First-principles data

## reaction Al(C2H5)2(Cp)* → Al(C2H5)(Cp)* + C2H5* on Al/Sc-terminated Al3Sc(111)
r2SCAN+rVV10//rev-vdW-DF2 results
remark: the same calculation in rev-vdW-DF2 missed its lab check
intrinsic activation energy of the surface step, from the adsorbed reactant: 0.50 eV
transition-state level on the energy profile, with the gas-phase reactant as zero: -1.18 eV

## gas-phase dissociative electron attachment e⁻ + WO(OMe) → WO⁻ + OCH3
r2SCAN-D4//ωB97X-D3(BJ) results
remark: not checked against measurements
thermodynamic threshold energy at 0 K: 3.55 eV

## cleavage of the CH3CH–H bond in gas-phase C2H5, parent molecule: ethyl radical
B2GP-PLYP-D3(BJ)//ωB97X-D3(BJ) results
remark: not checked against measurements; a ground state's spin is unsure
D_0: 4.53 eV

## wurtzite GaN (P63mc), Cu on Ga's site
HSE06 results
remark: this method missed its lab check on levels
PL FWHM (300 K, electron capture, initial charge 0): 0.43 eV

## an O vacancy near the interface of Si4O5N2 on Si(001), 2.7 Å into the amorphous Si4O5N2 from interface 2, at a site bonded to 2 Si
HSE06 results
remark: one site in one model; one charge is only metastable; a lower state of another sort isn't counted; this method missed its lab check
thermodynamic transition level ε(+2/0) relative to the valence band maximum of amorphous Si4O5N2: 1.81 eV
(+2/0) charge transition level below the CBM of amorphous Si4O5N2: 4.19 eV

## a-SiO2 after densification, one Xe atom, min.-energy site, 1 cell, d(center–nearest atom) = 2.41 Å in pristine glass, min. contact d(Xe···O) = 2.92 Å
r2SCAN+rVV10 results
remark: not checked against measurements; the glass is a bond-switching model
solution energy E_sol (gas-phase reference, negative = bound): 1.15 eV
zero-point energy (ZPE) contribution to the energy of solution: 0.02 eV

## amorphous indium gallium zinc oxide with an atomic ratio of In:Ga:Zn = 5:1:3, In atom (bonded to 5 O; to 6 O without the defect; 2.33 Å from the defect) at an O vacancy (charge 0; the missing O was bonded to 3 In and 1 Ga; nearest metals In at 2.0 Å, In at 2.1 Å, In at 2.3 Å, Ga at 2.6 Å and In at 3.5 Å)
r2SCAN results
remark: not checked against measurements; a learned potential made the glass; it may ionize in a larger cell; with the core hole its sign may differ
ΔEB(In 1s, initial state) with respect to the pristine-film In average: 0.38 eV
initial-state In 1s core-level shift (CLS) from the same atom's binding energy in the pristine structure: 0.15 eV

## a-InGaZnO4 with OH coverage of 6.9 nm⁻², C atom (bonded to 3 H and N; one of 2 alike) of intact adsorbed SiH3(NMe2), surface concentration Γ = 0.86 nm⁻²
HSE06 ΔSCF on r2SCAN+rVV10 geometries results
remark: its lab check passed, but had no case like this; one small patch, and a learned potential made the glass; the surface is metastable, as it has a lower form; partly dissociated, with a bond stretched by over 18%
C 1s core-level binding energy (CLBE, from the surface's pre-adsorption vacuum level, aligned to one measured peak): 290.56 eV